DFT results

At the r²SCAN, for the best-conducting or the mean polarisation level, Zr<sub>2</sub>ZnN (P6<sub>3</sub>/mmc, #194) (remark: above a zero of ε1 at 0.77 eV that is too damped to count) shows an energy of the lowest plasmon for the best-conducting or the mean polarisation of 15.10 eV.

According to r²SCAN+rVV10, Sr<sub>3</sub>CdO<sub>4</sub> (Pm-3m, #221) has a net moment of 0.00 μB per atom.

At the r²SCAN+rVV10 level, AgIn<sub>2</sub>AsTe<sub>2</sub> (Cc, #9) shows a density of 5.84 g/cm³, an energy above competing phases of 32 meV/atom and a cohesive energy of 3.06 eV/atom.

According to r²SCAN+rVV10, Ge<sub>3</sub>Te<sub>4</sub> (R-3m, #166) has an energy of formation of -0.03 eV per atom.